In4Se3S (space group P3m1); r²SCAN+D4; mean atomic volume 29.1 Å³/atom
Co₄NiPd₃ (space group #38); PET-OMat-S (machine-learned potential); mean atomic volume 12.7 Å³/atom
ordered W₀.₅Mo₀.₅Se₁.₇₅Te₀.₂₅ (space group #156), ε_biax = +3% in the (0001) plane; SevenNet-0+D3(BJ) (machine-learned potential); mean atomic volume 21.5 Å³/atom
pyrochlore neodymium hafnium oxide; DFT-PBE; mean atomic volume 13.9 Å³/atom